DFT results

| Crystal | Space group | System | Theory | Remark | Mean electron mass [m_e] |
|---|---|---|---|---|---|
| TlCuS | P4/nmm | - | MVS | - | 0.33 |
| ZrVO₄F | C2/m | - | mTASK | - | 1.64 |
| Mg₄SnTe₂Se₃ | Cm | - | r2SCAN | - | 0.91 |
| Tl₂CdGeS₄ | I-42m | - | r2SCAN | - | 0.44 |
| AlIn₂Se₃ | P1 | 2D sheet, 1 layer | r2SCAN+D3(BJ) | - | 0.22 |
| ordered AuBr₀.₅I₀.₅ | P4₂cm | 2D sheet, 4 layers | rVV10 | - | 1.17 |
| AgCuGa₂Se₄ | Amm2 | - | TASK | - | 0.12 |
| NaAcPo₂ | R-3m | - | optPBE-vdW | - | 0.45 |
| Rb2NaLiTe2 | P-4m2 | - | PBEsol | - | 0.22 |
| KNaGe₂As₂ | P3m1 | - | PBEsol | - | 0.25 |
| AlPSiS | P3m1 | 2D sheet, 3 layers | r2SCAN+D3(BJ)-ATM | doubtful: the gap is so narrow that the bands may be inverted | 0.67 |
| Ba₂CaGa₂P₄ | C2/m | - | r2SCAN | - | 0.32 |
| RbKMg₆Cd₂P₆ | Fmm2 | - | mBEEF | - | 0.42 |
| Sr₂Zn₃O₅ | Immm | - | r2SCAN+D3(BJ) | - | 0.33 |
| Bi2SSeI2 | Pm | sheet, 2 layers | LDA | - | 0.23 |
| Tl₂InN₃O₆ | C2 | - | PBEsol | - | 0.92 |
| Ge₂SnSiO₈ | Imm2 | - | WC | - | 0.23 |
| Sr₅CaO₆ | C2/m | - | r2SCAN+D3(BJ) | doubtful | 0.52 |
| LiO₂Cl | P4₂/ncm | 2D sheet, 3 layers | r2SCAN | - | 0.84 |
| ScCuSSe | C2/m | - | vdW-DF3-opt1 | - | 1.04 |
| Cu₄Zn₂SnGeSe₈ | Amm2 | - | AK13 | doubtful: the gap is so narrow that the bands may be inverted | 0.11 |
| Ba₄Ca₂SnGeTe₈ | C2/m | - | HSE06 | - | 0.40 |
| PbSn₃Se₄ | Pm | - | LDA | - | 0.20 |
| NaLi5Te2F2 | I4/mmm | - | TASK | - | 0.68 |
| In2S3 | Cm | sheet, 2 layers | rVV10 | doubtful | 0.41 |
| PbBiAsO5 | P-1 | - | r2SCAN | - | 0.62 |
| Sn₂ZrF₈ | C2/m | - | r2SCAN+rVV10 | doubtful | 1.47 |
| MgC₂ | C2/m | - | PBEsol | - | 0.45 |
| Sb2SSeI2 | Pm | sheet, 2 layers | HSE06+D3(BJ) | - | 0.28 |
| ZrSnTe₄ | Cmc2₁ | 2D sheet, 1 layer | r2SCAN+D3(BJ) | doubtful: two programs disagree under rev-vdW-DF2 | 0.50 |
| Mo₄S₅Se₂Te | Pm | 2D sheet, 1 layer | LDA | - | 0.59 |
| AlVO₄ | Cmcm | - | r2SCAN | doubtful | 2.40 |